First-principles data

Crystal	Space group	Theory	Result
BiAuOS	C2/m	HSE06 + spin-orbit coupling	intrinsic carrier concentration at room temperature 2.4e+18 cm^-3; intrinsic carrier concentration at 600 K 1e+19 cm^-3; intrinsic carrier concentration at 900 K 2.2e+19 cm^-3
GeAsSe	Pnna	r²SCAN + spin-orbit coupling	intrinsic carrier concentration at 900 K 6.2e+15 cm^-3